Simulation summary

Rb4GeP4S12 [No. 15]
functional: r²SCAN+rVV10
NN P–S separation: 1.96 Å
NN Ge–S separation: 2.23 Å
NN Rb–S separation: 3.25 Å

CeNaCsO3 [No. 11]
functional: r²SCAN
NN Ce–O separation: 2.14 Å
NN Na–O separation: 2.26 Å
NN Cs–O separation: 2.87 Å

CoInTiS3 [P21/m]
functional: r²SCAN
NN Co–S separation: 2.23 Å
NN Ti–S separation: 2.38 Å
NN In–S separation: 2.87 Å

La2RuRh3Sb4 [P-4m2]
functional: r²SCAN
NN Rh–Sb separation: 2.60 Å
NN Ru–Sb separation: 2.65 Å
NN La–Sb separation: 3.44 Å

C6H8N2O6 [No. 15]
functional: r²SCAN+rVV10
NN H–O separation: 0.97 Å
NN C–H separation: 1.08 Å
NN C–O separation: 1.22 Å
NN C–N separation: 1.33 Å

ZnIn2Te2S2 [C2]
functional: r²SCAN+rVV10
NN Zn–S separation: 2.37 Å
NN In–S separation: 2.50 Å
NN Zn–Te separation: 2.65 Å

UBiBa2S6 [No. 12]
functional: r²SCAN+rVV10
NN U–S separation: 2.60 Å
NN Bi–S separation: 2.74 Å
NN Ba–S separation: 3.12 Å

Cu2BaCs2F7 [No. 139]
functional: r²SCAN+U
NN Cu–F separation: 1.99 Å
NN Ba–F separation: 2.78 Å
NN Cs–F separation: 3.04 Å